Calculated properties

KAgF3 [Pnma], (100) surface, 12.3 Å film by PET-MAD-S 1.6 (machine-learned potential) → surface energy σ 0.3 J m⁻²
indium sulphide (11-20) [R-3c, #167], 9.9 Å thick by r2SCAN meta-GGA → surface energy σ 0.6 J m⁻²
TaAlSi (0001) [P3_212, #153], 13.5 Å thick by r2SCAN meta-GGA → surface energy σ 2.1 J m⁻²
iron (0001) [R-3m, #166], 3.9 Å thick by HSE06 hybrid DFT (remark: doubtful: it includes the strain energy of another functional's geometry) → surface energy σ 3.0 J m⁻²; vs expt.: Fe (phase not stated): mean surface energy 2 J/m² (at elevated temperature)
Li2AuSn2 [I41/amd], (001) surface, 4.9 Å film by HSE06 hybrid DFT (remark: doubtful: it includes the strain energy of another functional's geometry) → surface energy σ 0.9 J m⁻²
Sc2PdCu (110) [P4/mmm, #123], 9.2 Å thick by HSE06 hybrid DFT (remark: doubtful: it includes the strain energy of another functional's geometry) → surface energy σ 1.2 J m⁻²
cesium hexachlorocerate(IV) [P-3m1, #164], (0001) face, 18.0 Å thick by MACE-MPA-0+D3(BJ) (machine-learned potential) → surface energy σ 0.2 J m⁻²
ScNi [Pm-3m], (110) surface, 8.8 Å film by HSE06 hybrid DFT (remark: doubtful: it includes the strain energy of another functional's geometry) → surface energy σ 1.3 J m⁻²
Sr6Rh2Ag (10-10) [P-31m, #162], 12.7 Å thick by PET-OMat-S (machine-learned potential) → surface energy σ 0.4 J m⁻²
Hf2NbMoC4 [R3m], (11-20) surface, 8.0 Å film by r2SCAN meta-GGA → surface energy σ 3.2 J m⁻²
Ba2Zn2PAsO [Cm], (010) surface, 10.1 Å film by SevenNet-l3i5 (machine-learned potential) → surface energy σ 0.5 J m⁻²
W4Mo3 [C2/m], (001) surface, 15.6 Å film by MACE-MPA-0 (machine-learned potential) → surface energy σ 3.8 J m⁻²
Hf2Zr7 (10-10) [P-62m, #189], 14.9 Å thick by r2SCAN+SOC (remark: doubtful: it includes the strain energy of another functional's geometry) → surface energy σ 1.8 J m⁻²
TaRh3 (0001) [P6_3/mmc, #194], 11.0 Å thick by HSE06 hybrid DFT (remark: doubtful: it includes the strain energy of another functional's geometry) → surface energy σ 2.6 J m⁻²
Sn2Ge3SeTe4 (11-20) [R3m, #160], 4.3 Å thick by SCAN+rVV10 (remark: doubtful: it includes the strain energy of another functional's geometry) → surface energy σ 0.3 J m⁻²
face-centered cubic elemental silver (311), 7.3 Å thick by HSE06 hybrid DFT (remark: doubtful: it includes the strain energy of another functional's geometry) → surface energy σ 0.9 J m⁻²; vs expt.: Ag (Fm-3m): mean surface energy 1.14 J/m² (crystal-vapor)
Au5Ag6Zn (001) [Immm, #71], 18.1 Å thick by DFT (PBEsol) → surface energy σ 1.2 J m⁻²
HfRhAl (010) [Pnma, #62], 8.5 Å thick by r2SCAN+SOC (remark: doubtful: it includes the strain energy of another functional's geometry) → surface energy σ 2.0 J m⁻²
NbCoNiAl [F-43m], (110) surface, 10.4 Å film by DFT-LDA (remark: doubtful: it includes the strain energy of another functional's geometry) → surface energy σ 2.2 J m⁻²
Pt7AlGe2 (100) [I4/mmm, #139], 6.0 Å thick by DFT (PBEsol) → surface energy σ 1.8 J m⁻²
Ca5RhPd4 (101) [P4/mmm, #123], 10.3 Å thick by SCAN+rVV10 (remark: doubtful: it includes the strain energy of another functional's geometry) → surface energy σ 1.2 J m⁻²
SrTeF6 (100) [C2/m, #12], 4.5 Å thick by DFT (PBEsol) → surface energy σ 0.3 J m⁻²
In3Ga2As2Sb3 [I-4m2], (100) surface, 6.6 Å film by r2SCAN meta-GGA → surface energy σ 0.5 J m⁻²
La2PdGa [P4/mmm], (110) surface, 12.9 Å film by PET-OMat-S (machine-learned potential) → surface energy σ 0.7 J m⁻²